Simulation summary

Calculations on SrSn2Te3 (#164) with LDA yield a hole eff. mass (directional harmonic avg.) of 0.195 m0. With r²SCAN+D3(BJ), we obtain for Cd3Hg2S4Se (I-4m2) a hole eff. mass (directional harmonic avg.) of 0.212 m0. With mTASK, we obtain for Ba2SH2 (#164) a hole eff. mass (directional harmonic avg.) of 0.989 m0. Calculations on Fr3KBr2Cl2 (#65) with PBEsol (remark: doubtful) yield a hole eff. mass (directional harmonic avg.) of 1.147 m0. With PBEsol, we obtain for SiGeC4N8 (#215) (remark: doubtful) a hole eff. mass (directional harmonic avg.) of 1.056 m0. With SOGGA, we obtain for Cu2ZnCl4 (#121) a hole eff. mass (directional harmonic avg.) of 1.771 m0. With r²SCAN, we obtain for InAl4AsP4 (#44) a hole eff. mass (directional harmonic avg.) of 0.430 m0. With AM05, we obtain for Tl3SeF (P21/m) a hole eff. mass (directional harmonic avg.) of 0.536 m0.